When a neutral Ta vacancy in TaNbC [P3m1] (27-atom cell) is calculated with DFT (r2SCAN), the average nearest-neighbor outward relaxation at the defect site is 0.094 Å and the max. displacement of host atoms is 0.094 Å. We ran PW91 on alpha-beryllium monoxide(11-20) (13.5 Å thick) and found that its valence band maximum below the vacuum level is 7.39 eV.